Computed values

When a Hg dopant on a Sb site (HgSb) in ScGe$_2$SbTe$_5$ (space group P3m1) (1 in 4) is calculated with rev-vdW-DF2, the a-axis lattice constant is 4.195 Å, the cell length c is 17.14 Å, the average bond length at the dopant site (6 nearest neighbors) is 3.131 Å and the relative change in volume per atom is -0.428 %. We ran PBEsol on Hf substituting for Nb in Nb (space group Im-3m) (1 in 32) and found that its a-axis lattice constant is 3.279 Å, its average bond length at the dopant site (8 nearest neighbors) is 2.889 Å and its relative change in volume per atom is 0.608 %. We ran PBEsol on a Hg dopant on a Ga site (HgGa) in ordered In$_{0.5}$Ga$_{0.25}$Al$_{0.25}$Sb (space group Pmm2) (1 in 4) and found that its a-axis lattice constant is 4.466 Å, its b-axis lattice constant is 8.963 Å, its cell length c is 6.368 Å, its average bond length at the dopant site (4 nearest neighbors) is 2.771 Å and its relative change in volume per atom is 0.734 %. When a Cd dopant on an Ag site (CdAg) in AgCuGa$_2$Se$_4$ (space group I-4) (1 in 4) is calculated with PBE, the a-axis lattice constant is 5.870 Å, the cell length c is 11.47 Å, the average bond length at the dopant site (4 nearest neighbors) is 2.681 Å and the relative change in volume per atom is 1.654 %.